Computed values

* AcH<sub>2</sub> in Fm-3m, no spin: r2SCAN+rVV10 density 7.42 g/cm³, cohesive energy 3.54 eV/atom, states at Fermi level 0.285 per eV per atom [observed: AcH2 (fcc, Fm-3m): density 8.35 g/cm³]
* Sr<sub>9</sub>Ru<sub>16</sub>O<sub>48</sub>(O<sub>2</sub>)<sub>2</sub> in P-1: r2SCAN density 5.01 g/cm³, energy above competing phases 18 meV/atom, cohesive energy 5.06 eV/atom
* Mg<sub>3</sub>Ta<sub>4</sub>O<sub>12</sub>F<sub>2</sub> in C2/c: r2SCAN density 7.12 g/cm³, energy above competing phases 7 meV/atom, cohesive energy 6.70 eV/atom
* Sr4MnTi3O12 in Im-3m: r2SCAN+U density 5.26 g/cm³, energy above competing phases 3 meV/atom
* La<sub>6</sub>SiTe<sub>7</sub> in R3: r2SCAN+rVV10 density 6.57 g/cm³, cohesive energy 5.16 eV/atom
* CsHfReN<sub>4</sub> in R-3m: r2SCAN+rVV10 density 5.99 g/cm³, energy above competing phases 93 meV/atom, cohesive energy 5.75 eV/atom
* Sc5As4Se in Immm: r2SCAN+rVV10 density 4.94 g/cm³, energy above competing phases 3 meV/atom, cohesive energy 5.30 eV/atom, states at Fermi level 0.20 per eV per atom
* VSi<sub>2</sub>O<sub>6</sub> in P-1: r2SCAN density 3.32 g/cm³, energy above competing phases 65 meV/atom, cohesive energy 6.25 eV/atom
* La2Ni2Sn3Sb in Pmma: r2SCAN density 7.66 g/cm³, energy above competing phases 68 meV/atom, cohesive energy 4.41 eV/atom, states at Fermi level 0.44 per eV per atom
* Ge<sub>5</sub>O(AsO<sub>4</sub>)<sub>6</sub> in R-3: r2SCAN+rVV10 density 4.03 g/cm³, energy above competing phases 28 meV/atom, cohesive energy 4.56 eV/atom
* CsRhPdSb<sub>2</sub> in I-4m2: r2SCAN+rVV10 density 6.79 g/cm³, energy above competing phases 77 meV/atom, cohesive energy 3.79 eV/atom, states at Fermi level 0.52 per eV per atom
* perovskite DyGaO<sub>3</sub>: r2SCAN density 8.51 g/cm³, energy above competing phases 25 meV/atom
* Ag<sub>5</sub>Al<sub>2</sub>O<sub>4</sub> in P-3m1: r2SCAN density 7.81 g/cm³, cohesive energy 4.57 eV/atom, states at Fermi level 0.095 per eV per atom
* Ti<sub>3</sub>Pt<sub>2</sub>N<sub>2</sub> in R-3m: r2SCAN density 10.93 g/cm³, cohesive energy 6.40 eV/atom, states at Fermi level 0.611 per eV per atom
* Zn<sub>2</sub>SiO<sub>4</sub> phase II: r2SCAN density 4.66 g/cm³, energy above competing phases 15 meV/atom, cohesive energy 4.93 eV/atom [observed: Zn2SiO4 (willemite, R-3): density 3.9 g/cm³]
* Hf<sub>2</sub>Zr<sub>2</sub>NbC<sub>4</sub>N in P6<sub>3</sub>/mmc: r2SCAN density 9.41 g/cm³, energy above competing phases 3 meV/atom, cohesive energy 7.76 eV/atom, states at Fermi level 0.20 per eV per atom
* D022 VPt3 in I4/mmm: r2SCAN density 17.92 g/cm³, energy above competing phases -17 meV/atom, cohesive energy 5.95 eV/atom, states at Fermi level 0.72 per eV per atom
* Co<sub>4</sub>AlB<sub>4</sub> in Immm: r2SCAN density 6.74 g/cm³, energy above competing phases 58 meV/atom, cohesive energy 5.50 eV/atom, states at Fermi level 0.35 per eV per atom
* HfGe4O10 in C2/m: r2SCAN density 6.57 g/cm³, cohesive energy 5.47 eV/atom
* Ti<sub>2</sub>Fe<sub>4</sub>AlSb in P4/mmm: BEEF-vdW density 7.47 g/cm³, energy above competing phases -22 meV/atom
* CsErS<sub>2</sub> in P6<sub>3</sub>/mmc: r2SCAN+rVV10 density 5.43 g/cm³, energy above competing phases -88 meV/atom
* ZnSc<sub>2</sub>Se<sub>4</sub> in P6<sub>3</sub>mc: r2SCAN+rVV10 density 4.76 g/cm³, energy above competing phases 24 meV/atom, cohesive energy 4.61 eV/atom
* Na<sub>2</sub>Ba<sub>4</sub>(O<sub>2</sub>)<sub>5</sub> in C2/m: r2SCAN density 4.97 g/cm³, energy above competing phases 12 meV/atom, cohesive energy 4.27 eV/atom
* Ni<sub>8</sub>Zn<sub>2</sub>Si<sub>14</sub>H in Imm2, no spin: r2SCAN density 5.22 g/cm³, cohesive energy 4.62 eV/atom, states at Fermi level 0.173 per eV per atom
* PaCu<sub>2</sub>As<sub>2</sub> in C2/m: r2SCAN+rVV10 density 9.10 g/cm³, energy above competing phases 72 meV/atom, cohesive energy 4.79 eV/atom, states at Fermi level 0.31 per eV per atom
* Al<sub>2</sub>SiO<sub>5</sub> in C2/m: r2SCAN density 3.69 g/cm³, energy above competing phases 209 meV/atom, cohesive energy 6.25 eV/atom [observed: Al2SiO5 (andalusite, Pnnm): density 3.1 g/cm³]
* Th<sub>3</sub>ZrTiN<sub>5</sub> in Cm: PBEsol density 10.64 g/cm³, energy above competing phases 152 meV/atom, states at Fermi level 0.43 per eV per atom
* LiReO4 in I41/acd: r2SCAN density 5.06 g/cm³, energy above competing phases 23 meV/atom, cohesive energy 5.39 eV/atom [observed: LiReO4 (phase not stated): density 4.61 g/cm³]
* Rb3MnRh2Sn4O14 in P-1: r2SCAN density 5.08 g/cm³, energy above competing phases 26 meV/atom, cohesive energy 4.57 eV/atom
* Ba3SrBi2RhIrO10 in C2: r2SCAN density 7.93 g/cm³, energy above competing phases 81 meV/atom, cohesive energy 4.89 eV/atom
* Ni<sub>3</sub>MoO<sub>6</sub> in R3: r2SCAN+U density 5.96 g/cm³, energy above competing phases 66 meV/atom
* CaPbMgTe3 in P3m1: r2SCAN+rVV10 density 5.88 g/cm³, energy above competing phases 40 meV/atom, cohesive energy 3.53 eV/atom